Simulation summary

Calculations on the point defect Al_Zn in calcium zinc antimonide CaZn2Sb2 (space group P-3m1, No. 164) with HSE06 (remark: further charges may be stable) yield a (+/0) defect level above the top of the valence band of 0.50 eV and a (+/0) defect level below the bottom of the conduction band of 0.00 eV.